Y<sub>3</sub>Ni in Cmcm was studied in PBEsol, where its density of states within about 0.2 eV of the Fermi level equals 1.427 states/eV per atom.
TiPt<sub>2</sub>S<sub>2</sub>Se<sub>4</sub> in P3m1 (at 0.5 GPa) was studied in LDA, where its density of states within about 0.2 eV of the Fermi level equals 0.301 states/eV per atom.
Within EV93, Ir2Co5 in R-3m is found to have a density of states within about 0.2 eV of the Fermi level of 1.176 states/eV per atom, a spin polarisation near the Fermi level of -39.86 % and a largest spin moment on one atom of 1.802 μB.
Ru<sub>3</sub>Ir<sub>2</sub>Ni<sub>2</sub> in R-3m was studied in r²SCAN+rVV10, where its density of states within about 0.2 eV of the Fermi level equals 1.208 states/eV per atom.
Within HSE06, RhPtAgAl in F-43m is found to have a density of states within about 0.2 eV of the Fermi level of 0.392 states/eV per atom and a mean Fermi velocity of 6.532 10⁵ m/s.
Within BEEF-vdW, Lu<sub>2</sub>CuN<sub>3</sub> in Immm is found to have a density of states within about 0.2 eV of the Fermi level of 0.438 states/eV per atom.
Within HSE06, NbRh<sub>2</sub>Co in P4/mmm is found to have a density of states within about 0.2 eV of the Fermi level of 0.370 states/eV per atom and a mean Fermi velocity of 5.857 10⁵ m/s.
Within WC, HfRh in P4/mmm (on the lattice of TaRh) is found to have a density of states within about 0.2 eV of the Fermi level of 0.849 states/eV per atom and a mean Fermi velocity of 6.059 10⁵ m/s.
Mo<sub>2</sub>In<sub>2</sub>C in P6<sub>3</sub>/mmc was studied in r²SCAN, where its density of states within about 0.2 eV of the Fermi level equals 0.453 states/eV per atom.
Within PBEsol, IrCo<sub>4</sub>Ni<sub>2</sub> in R3m (-3% biaxial strain in the (0001) plane) is found to have a density of states within about 0.2 eV of the Fermi level of 1.174 states/eV per atom, a spin polarisation near the Fermi level of -40.80 %, a largest spin moment on one atom of 1.643 μB, an energy relative to the unstrained cell of 39.99 meV/atom and a mean in-plane stress, positive in tension of -20.23 GPa.
Within vdW-DF, B2 LaSb is found to have a density of states within about 0.2 eV of the Fermi level of 0.766 states/eV per atom and a mean Fermi velocity of 3.331 10⁵ m/s.
Within HISS, Co2RuAl4 in R3m (remark: doubtful: the average over energy may be far from the value at the Fermi level itself, and can even change the other way) is found to have a density of states within about 0.2 eV of the Fermi level of 0.313 states/eV per atom.
ScNb<sub>3</sub>C<sub>2</sub>P<sub>2</sub> in P3m1 (-0.5% uniaxial strain along [1-100]) was studied in HSE06, where its density of states within about 0.2 eV of the Fermi level equals 0.193 states/eV per atom, its energy relative to the unstrained cell equals 0.278 meV/atom and its uniaxial stress, positive in tension equals -1.381 GPa.
MgZn<sub>5</sub> in P-62m was studied in r²SCAN, where its density of states within about 0.2 eV of the Fermi level equals 0.278 states/eV per atom.
MnCo in Pnma was studied in LDA, where its density of states within about 0.2 eV of the Fermi level equals 1.105 states/eV per atom.
Within r²SCAN, Zn8AlGa in C2/m (-1.5% biaxial strain in the (001) plane) is found to have a density of states within about 0.2 eV of the Fermi level of 0.285 states/eV per atom and a mean in-plane stress, positive in tension of -1.278 GPa.